When AuInSn (Amm2, #38) is calculated with DFT (r2SCAN), the V/N is 24.4 Å³ per atom.